Crystal, Space group, System, Functional, Remark, Result
H-terminated Si(110) (apart from the reaction site), -, "band of the Si-H stretch of SiH bonded to three Si (2 modes per cell) at the reacting site before the step SiH2CH3* → SiH* + CH4(g) (at two bonded surface atoms (Si-SiH2CH3 and Si-H)), lateral cell size 1.3 nm²", DFT (PBEsol), not checked against measurements, IR intensity per cell with the field normal to the surface 10 km/mol
amorphous In-Ga oxide (In:Ga = 2:1), -, "O atom (bonded to 3 In and 1 Ga; 3.99 Å from the defect) at an O vacancy (charge 0; the missing O was bonded to 3 In; nearest metals In at 1.7 Å, In at 2.0 Å, In at 2.2 Å, In at 3.2 Å and In at 3.3 Å)", r2SCAN meta-GGA, such values missed their lab check; a learned potential made the glass, ¹⁷O QCC (C_Q) -2.04 MHz; ηQ 0.51
α-GaN, -, "vacancy–manganese defect pair (V_Ga–Mn_Ga), charge -2, spin 3/2, about Cs symmetry, nucleus: Ga with 4 N at 1.94 to 1.96 Å, 3.21 Å from the atom with the most spin, mean of 2 alike", HSE06 hybrid DFT, may be spin-contaminated, ⁶⁹Ga quadrupolar coupling constant CQ 4.58 MHz; quadrupolar asymmetry parameter ηQ 0.53; ∫(ρ↑ − ρ↓) dV over the atom's Voronoi cell 0.003 electrons; integrated s spin density inside the atomic PAW sphere 0.001 electrons; PAW-sphere p spin population of the atom 0.001 electrons
clean rutile TiO2(110), -, "C atom (in C6H18HfN3; bonded to 3 H and N; one of 6 alike) of reacted Hf(NMe2)4 (split into C6H18HfN3 (on O and Ti) and C2H6N (on Ti)), θ = 0.87 nm⁻²", PBEsol ΔSCF on r2SCAN+rVV10 geometries, not checked against measurements; other products may be lower, "C 1s CLS referenced to C bonded to 3 H and N in free Hf(NMe2)4, average of 8 like atoms 0.06 eV"
cubic Y2O3, -, "iron atom occupying an yttrium lattice site, charge +1, spin 2, on the Y site with 6 O at a mean 2.28 Å, about Ci symmetry, nucleus: Fe with 6 O at 1.94 to 2.26 Å, part of the defect and with the most spin", PBEsol on HSE06 geometries, -, ∫(ρ↑ − ρ↓) dV over the atom's Voronoi cell 3.294 electrons
amorphous Al2O3 on an amorphous InGaZnO4 substrate, -, Ga atom (bonded to 4 O at 1.80 to 1.91 Å; 4.6 Å from the defect's centre; 4.5 Å into the amorphous InGaZnO4 from the interface) at an O vacancy with added H (charge +3; 1.6 Å into the amorphous InGaZnO4 from the interface) in a stack, r2SCAN ΔSCF on HSE06 geometries, atoms' shifts narrowly missed their lab check; one small model of the interface; includes a wider rearrangement of the stack; an unsure alignment; atoms move off their sites; the passivant doesn't stay bonded at the defect, "Ga 2p BE shift (reference: mean peak position inside the amorphous InGaZnO4, defect absent) 0.83 eV"
dissociation of SiHBr2* into SiHBr* and Br* on Si-terminated hexagonal MoSi2(10-11), -, -, rev-vdW-DF2, the surface itself rearranges; the path may not begin at the reactant's pose, stretched Si-Br bond length in the TS geometry (bond breaking) 2.67 Å; E_ZPE(TS) − E_ZPE(IS) -0.02 eV
"amorphous multicomponent oxide with In, Ga and Zn cations in a mole ratio of 3:1:1", -, "H atom (neighbours In at 1.86 Å (which has 5 O), Ga at 2.04 Å (4 O), In at 2.11 Å (6 O); nearest O at 2.35 and 2.38 Å) at an O vacancy with one H 2.8 Å away (charge -1; as H on metal; the missing O was bonded to 3 In; the metals nearest to the vacant site are In at 1.6 Å, In at 1.8 Å, In at 2.3 Å, In at 3.2 Å and Ga at 3.6 Å)", r2SCAN meta-GGA, "such values missed their lab check, which had only other elements; a learned potential made the glass; it may ionize in a larger cell; metals trap two of the electrons, and in HSE06 such forms are almost never as stable as charge +1; the sign means little, as η is near 1", quadrupolar coupling C_Q(²H) -0.027 MHz; ηQ 0.99
ferroelectric orthorhombic HfO2, -, "silicon–scandium defect pair (Si_Hf–Sc_Hf), charge-state-specific ground-state geometry", HSE06 hybrid DFT, not checked against measurements, (-1/-2) charge transition level above the VBM 5.02 eV; pressure coefficient of ε(-1/-2) − EV 38 meV/GPa; rate of change with pressure of EC − ET for the (-1/-2) level -30 meV/GPa
the reaction HCOOH* → HCO* + OH* on Ru(0001) precovered with 2.9 CH2CHCH2 per nm², -, 1.02 nm² cell, harmonic transition-state theory on RPBE//rev-vdW-DF2, any barrier to entering the layer is left out, "log10 γ (reaction probability per gas-phase collision with the surface, no blocking by the layer, 300 °C) -8.8"
Ag diffusion along the Σ17 (410)[001] symmetric tilt grain boundary in fcc Cu, -, -, DFT (PBEsol), the same calculation in r2SCAN missed its lab check, substitutional silver energy relative to the most stable silver state there 0.00 eV; ΔE(Ag_Cu–V_Cu) vs. the lowest-energy Ag configuration there 0.48 eV; energy of the Ag interstitial/interstitialcy relative to the lowest-energy Ag configuration there 0.33 eV
amorphous In-Ga-Zn oxide (In:Ga:Zn = 1:4:1), -, "O atom (bonded to 1 In, 1 Ga and 2 Zn; 3.53 Å from the defect) at interstitial H (charge -1; as a hydroxyl; nearest metals Ga at 2.4 Å, Zn at 2.4 Å, Ga at 2.5 Å, Ga at 2.5 Å and In at 2.8 Å)", HSE06 on r2SCAN geometries, "such values missed their lab check; a learned potential made the glass; metals trap two of the electrons, and in HSE06 such forms are almost never as stable as charge +1", ¹⁷O QCC (C_Q) 4.18 MHz
wurtzite AlN, P63mc, "phosphorus atom occupying an aluminum lattice site, M_tot = 0 μ_B at q = 0, M_tot = 1 μ_B at q = -1", HSE06 hybrid DFT, one charge is never the lowest (negative U); such energies were too low in their lab check, vertical optical transition energy for electron ionization at q = -1 2.64 eV; vertical emission energy for radiative capture of a hole by the defect in charge state -1 2.95 eV
"adsorbed H2 on NiAl(110) (mixed Al/Ni termination, N(CH3)2 precoverage 4.3 nm⁻²)", -, simulation cell of 0.94 nm² in the surface plane, r2SCAN+rVV10//rev-vdW-DF2, the same calculation in rev-vdW-DF2 missed its lab check on clean surfaces, adsorption energy ΔE_ads (exothermic negative) -0.05 eV; ΔΔE_ads vs. clean surface (positive = weaker binding) -0.02 eV
Ga3AlP4, P-43m, "interstitial Mo, an ordered alloy", r2SCAN with HSE06 band edges, a lower state may be missing, zero-phonon transition energy for electron capture by the q = +1 defect 1.25 eV; reorganisation energy λ for electron capture by a centre of charge +1 0.14 eV; average vibrational quantum for electron capture by a centre of charge +1 34 meV; lower limit of the Huang-Rhys parameter for electron capture at q = +1 4.0; classical energy barrier to non-radiative electron capture by the defect in charge state +1 2.28 eV; full width at half maximum of the emission band at 300 K for electron capture at charge +1 0.21 eV
HCOOH* → HCO* + OH* on CO-precovered Mo(321) (9.0 CO/nm²), -, simulation cell of 1.11 nm² in the surface plane, rev-vdW-DF2, "this method missed its lab check on clean surfaces' barriers; the surface itself rearranges; the layer has a lower arrangement that the search missed; the barrier may be too high, as the path starts above the reactants' lowest state; the layer rearranges into a higher form than its reference, and a lower one may exist; the search may have missed a lower arrangement of the layer", "forward barrier Ea,fwd, referenced to the adsorbed reactant 0.43 eV"